DFT results

1. CuCdSe2O6 (P2_1/c): r²SCANh theoretical direct band gap 3.25 eV
2. SnAu2K2S4 (P-1), on the r2SCAN+rVV10 structure: DD-r²SCANH with spin-orbit coupling theoretical direct band gap 3.52 eV